Simulation summary

Within DFT (LDA), monoclinic ZrO₂ (P21/c) (coherent with the (111) plane of the polar phase at 0% biaxial strain, in its own most stable orientation) (remark: not checked against measurements; the monoclinic phase is strongly distorted) is found to have a mean static permittivity (at fixed strain) of 25.1, a static permittivity normal to the film (at fixed strain, with its long axis at about 55° to the film's normal, its twofold axis at about 55° to the film's normal and the normal within its acute angle) of 22.7, a mean optical permittivity of 5.29, a lowest principal static permittivity (at fixed strain) of 17.4, a middle principal static permittivity (at fixed strain) of 23.9 and a highest principal static permittivity (at fixed strain) of 34.1.
Within DD-PBE0 on HSE06 geometries, Se on O's site in InGaZnO4 (P2/m) (Ga and Zn ordered in rows, charge +3, spin 1/2, on the O site with 1 Ga and 3 In at a mean 2.15 Å, about C1 symmetry, nucleus: Zn with 4 O at 1.94 to 2.15 Å, 2.92 Å from the atom with the most spin) (remark: this charge is never the stable one) is found to have a quadrupole coupling eQVzz/h of ⁶⁷Zn of 33.5 MHz and a net spin on the atom (in its Voronoi cell) of 0.000 electrons.
Within hybrid DFT (HSE06), Ge_Si-N_O in α-quartz SiO₂ (No. 154) (charge +1, spin 1, about C1 symmetry, nucleus: O with 2 Si at 1.58 to 1.64 Å, 2.6 Å from the atom with the most spin) is found to have an isotropic ¹⁷O hyperfine coupling a of -6.47 MHz, an axial ¹⁷O hyperfine coupling b (A∥ = a + 2b) of -5.63 MHz, a quadrupole coupling eQVzz/h of ¹⁷O of -5.01 MHz, a field-gradient asymmetry η of 0.10, a net spin on the atom (in its Voronoi cell) of 0.064 electrons and a net s spin on the atom (in its PAW sphere) of 0.002 electrons.
an O vacancy with added S near the interface of amorphous SiO2 on amorphous InGaZnO4 (model 2) (2.3 Å into the amorphous InGaZnO4 from interface 1) was studied in DFT (r2SCAN) (remark: one site in one model; shallow levels aren't counted; includes a wider rearrangement of the stack), where its stable charge with the Fermi level at the VBM of amorphous InGaZnO4 equals 2 e and its stable charge with the Fermi level at the CBM of amorphous InGaZnO4 equals 0.00 e.
Within hybrid DFT (HSE06), Sb on Si's site in Si2N2O (Cmc21) (charge 0, spin 1/2, about C1 symmetry, nucleus: O with 1 Si at 1.64 Å and 1 Sb at 1.98 Å, 1.98 Å from the atom with the most spin) is found to have an isotropic ¹⁷O hyperfine coupling a of -115 MHz, an axial ¹⁷O hyperfine coupling b (A∥ = a + 2b) of -37.8 MHz, a quadrupole coupling eQVzz/h of ¹⁷O of 4.39 MHz, a field-gradient asymmetry η of 0.79, a net spin on the atom (in its Voronoi cell) of 0.222 electrons and a net s spin on the atom (in its PAW sphere) of 0.014 electrons.
The removal of one surface atom as H2O(g) on hydroxylated α-Al₂O₃(0001) with 15.3 bridging OH/nm², after adsorption of 2.9 HF/nm² (in-plane supercell area: 1.37 nm2) was studied in rev-vdW-DF2//r²SCAN+rVV10 (remark: not checked against measurements; a rebuilt layer, which a real surface needn't reach; an upper bound), where its removal energy (at the easiest site found, with any ligands taken from the surface) equals 0.65 eV.
CHCHCHCHCCH(ads) → CHCHCH(ads) + CHCCH(ads) on PtSi(011) with Si termination, axes b < a < c was studied in r²SCAN+rVV10//rev-vdW-DF2 (remark: not checked against measurements), where its reaction energy (each species adsorbed separately) equals -0.02 eV.
the reaction PH2* → PH* + H* on Mo(110) was studied in harmonic transition-state theory on r²SCAN+rVV10//rev-vdW-DF2 (remark: the same calculation in rev-vdW-DF2 missed its lab check on barriers), where its log10 of the forward rate constant in s⁻¹ (200 °C) equals 13.0, its log10 of the forward rate constant in s⁻¹ (300 °C) equals 13.1, its log10 of the forward rate constant in s⁻¹ (400 °C) equals 13.1 and its log10 of the backward rate constant in s⁻¹ (300 °C, per site at unit coverages) equals 2.9.
CH3 adsorbed on Ru/Si-terminated CsCl-type RuSi(110) was studied in detailed balance with unit sticking on r²SCAN+rVV10//rev-vdW-DF2 (remark: the same calculation in rev-vdW-DF2 missed its lab check on binding energies), where its log10 of the desorption rate constant in s⁻¹ (200 °C) equals -1.0, its log10 of the desorption rate constant in s⁻¹ (300 °C) equals 1.9 and its log10 of the desorption rate constant in s⁻¹ (400 °C) equals 3.9.
the gas-phase dissociative electron attachment e⁻ + GeH3(SiMe3) → GeH2(SiMe3)⁻ + H was studied in CCSD(T)//ωB97X-D3(BJ) (remark: not checked against measurements), where its thermochemical threshold energy at 0 K equals 1.72 eV.
Within LAK on r²SCAN geometries, an H on metal at interstitial H (charge -1) in amorphous In-Ga-Zn-O (In:Ga:Zn = 4:1:1) (remark: such values missed their lab check, which had only other elements; a learned potential made the glass; some sites aren't minima in HSE06; some sites include a lasting rearrangement of the glass; most sites probably have a lower form) is found to have a size of the quadrupole coupling C_Q of ²H (mean over 16 sites) of 0.055 MHz, a size of the quadrupole coupling C_Q of ²H (lowest of 16 sites) of 0.029 MHz, a size of the quadrupole coupling C_Q of ²H (highest of 16 sites) of 0.080 MHz, a scatter (1σ) of the size of the quadrupole coupling C_Q of ²H (over 16 sites) of 0.016 MHz, a size of the quadrupole coupling C_Q of ²H (mean over the 5 sites where it's bonded to 2 In) of 0.058 MHz and a size of the quadrupole coupling C_Q of ²H (mean over the 3 sites where it's bonded to 2 In and 1 Zn) of 0.040 MHz.
A C atom (in CH3; bonded to 3 H, and to 3 Ru of the surface; one of 2 alike) of reacted GaMe3 (split into CH3Ga (on Ru) and 2 × CH3 (on Ru)) on bare Ru(0001) (coverage 0.99 per nm²) was studied in r²SCAN ΔSCF on r²SCAN+rVV10 geometries (remark: its lab check passed, but had no case like this; other products may be lower), where its core-level C 1s binding energy (from the Fermi level, calibrated to one measured line) equals 284.15 eV.
An O atom (bonded to 3 Ga; 2.70 Å from the defect) at interstitial H (charge -1; as H on metal; nearest metals Ga at 1.5 Å, Ga at 2.7 Å, Ga at 2.9 Å, Ga at 3.1 Å and Ga at 3.4 Å) in amorphous Ga2O3 was studied in HSE06 on r²SCAN geometries (remark: such values missed their lab check; a learned potential made the glass; usually not the lowest form at this charge), where its quadrupole coupling C_Q of ¹⁷O equals 4.15 MHz.
An ordered monolayer of the carboxylic acid C5H10O2 (R-COOH → RCOO* + H*, R = butyl, H* on a surface anion) on bare (101) surface of anatase TiO₂ (1-molecule cell, 2.58 molecules/nm²) was studied in BEEF-vdW on rev-vdW-DF2 geometries (remark: not checked against measurements), where its reaction energy per molecule (from the uncoated surface and the gas, negative if favourable) equals -1.13 eV.
Within DFT (r2SCAN), Cl_Si at the (131) twin boundary in C54 TiSi₂ (substituting on the most compressed Si site, one solute atom per 0.73 nm², with a the shortest axis and c the longest) (remark: not checked against measurements) is found to have a segregation energy from a substitutional site in bulk TiSi2 (negative if bound) of 0.08 eV.
A freestanding 3.96-nm-thick (110)-oriented thin film of Al2 Cu1 (No. 140) (37-layer slab, Al-terminated on both sides, outermost Al–Al interlayer spacing 1.35 Å before relaxation, transport along [11̄1̄] at 300 K) was studied in RPBE on rescaled r²SCAN geometries (remark: not checked against measurements), where its ballistic conductance per width (Fermi level shifted by -0.2 eV) equals 40.3 G₀/nm, its ballistic conductance per width (Fermi level shifted by -0.1 eV) equals 39.9 G₀/nm, its ballistic conductance per width (Fermi level shifted by +0.1 eV) equals 41.4 G₀/nm and its ballistic conductance per width (Fermi level shifted by +0.2 eV) equals 39.9 G₀/nm.
Al at the Σ5 [001] symmetric tilt grain boundary with (210) boundary plane in fcc Rh (replacing Rh, 1.24 solute atoms per nm²) was studied in r²SCAN + Landauer transport (remark: this method missed its lab check on pure metals' clean boundaries; may not be converged), where its specific resistance added to the clean boundary's equals 0.074 fΩ m², its specific resistance equals 0.383 fΩ m², its mean electron reflection probability equals 47.5 % and its Landauer conductance per area equals 1.238 ×10¹⁵ S/m².
a shorted MIM capacitor with a wurtzite Al₀.₇₅Sc₀.₂₅N(0001) dielectric and Cu(111) electrodes (monodomain ferroelectric 8 cation layers thick, fcc Cu strained to be commensurate with it, less abundant cation ordered into zigzag chains, sharp interfaces) was studied in r²SCAN+rVV10 (remark: not checked against measurements), where its out-of-plane polarization in the film's middle as a share of the bulk's equals 100 %.
A Mo atom (bonded to 5 Cl, and to N of the surface) of intact adsorbed MoCl5 on bare (100) face of TiN (0.86 nm⁻² coverage) was studied in r²SCAN ΔSCF on r²SCAN+rVV10 geometries (remark: its lab check passed, but had no case like this; may be in another magnetic state; its calibration, in a metal, may not carry over; less sure for a transition metal in a compound), where its core-level Mo 3d5/2 binding energy (from the Fermi level, calibrated to one measured line) equals 228.22 eV.
Within DD-r²SCAN, the Ag_Hf defect in baddeleyite-type HfO₂ (N↑ − N↓ equivalent to 0 μB at q = +1 and 1 μB at q = 0) (remark: one charge is never the lowest (negative U); one vibration describes it poorly; from an extrapolated curve; such values missed their lab check) is found to have a Huang Rhys factor (charge +1, from the geometry of charge 0) of 57.
Within one-shot HSE06 on r²SCAN+rVV10 orbitals and geometries, a free-standing Hf₀.₅Zr₀.₅O₂ slab (parent phase: monoclinic P21/c, orientation: (1̄11), cation layers: 8) (alternating Hf and Zr planes, 4 H₂O adsorbed per 44 Å² cell on each surface) (remark: the same calculation in r2SCAN+rVV10 missed its lab check) is found to have a surface energy (mean of both faces, relative to the crystal and free H2O at 0 K) of -0.30 J/m² and an energy change from the bare film (per H2O taken up, negative if favorable) of -0.949 eV.
HF on Si(100)-(2×1) with each dimer atom capped by a single Cl (adsorbed without dissociation, 0.85/nm²) was studied in HSE06-D3//r²SCAN+rVV10 (remark: not checked against measurements), where its adsorption energy (negative if bound) equals -0.17 eV.
N on O's site in amorphous In-Ga-Zn oxide (In:Ga:Zn = 1:1:4) (at an O site originally bonded to Ga at 1.85 Å, Ga at 1.85 Å, Zn at 1.92 Å) was studied in DFT (r2SCAN) (remark: a learned potential made the glass; not checked against measurements, and a related check on crystals missed; one site in one model), where its transition level above valence band (+1/-1) equals 0.43 eV.
interstitial H in amorphous In-Ga-Zn oxide (In:Ga:Zn = 2:2:1) (168-atom sample no. 7) was studied in HSE06 (relaxed in HSE06) (remark: a learned potential made the glass; the activation energy is too high, to judge by measurements), where its long-range migration barrier from the deepest site (charge +1) equals 1.32 eV.